Calculated properties

Formula & Space group & Theory & Remark & Mixing energy relative to NaNbO$_{3}$ and LiNbO$_{3}$ in the R3m structure [meV/atom] \\
\hline
NaLiNb$_{2}$O$_{6}$ & R3m & DFT-LDA & doubtful: it includes the strain energy of another functional's geometry & 1.041 \\